DFT results

SiO2/Si0.75Ge0.25(110) stack with the Si0.75Ge0.25 coherently strained to silicon, mean line of the regular Si atoms inside the amorphous SiO2 in a stack / PBEsol on HSE06 geometries (remark: one small model of the interface; the frozen core made Si's shifts 12% too large in test molecules) / RMS deviation of per-atom initial-state Si 2p shifts from their mean: 0.13 eV